Formula; Case; Method; Remark; Result
(001)-oriented ferroelectric PbZr0.5Ti0.5O3 film (P4mm) sandwiched between short-circuited iridium-terminated IrAl(001) electrodes; 16 cation planes thick, ending in (Zr,Ti)O2 below and PbO above, ordered alloy, CsCl-type IrAl strained to fit the film, abrupt single-domain model, polarized toward the top interface; r2SCAN+rVV10; "not checked against measurements; the electrode is strained by up to 5.7%"; mid-film out-of-plane polarization as a fraction of the bulk value 100 %
amorphous In-Ga oxide (In:Ga = 1:2); "Ga atom (neighbours O at 1.80, 1.93 and 1.97 Å; nearest metal Ga at 2.90 Å; 1.71 Å from the defect) with the most spin in its sphere at an O vacancy with one H 2.4 Å away (charge 0; as H on metal; the missing O was bonded to 2 In and 1 Ga; the metals nearest to the vacant site are Ga at 1.7 Å, In at 2.0 Å, In at 2.6 Å, In at 3.1 Å and Ga at 3.5 Å)"; r²SCAN; "a learned potential made the glass; this form is never the stable one in HSE06"; "local s spin magnetization inside the PAW sphere 0.167 electrons; l = 1 projected spin population in the atom's PAW augmentation sphere 0.126 electrons; nd↑ − nd↓ in the atom's PAW sphere 0.001 electrons"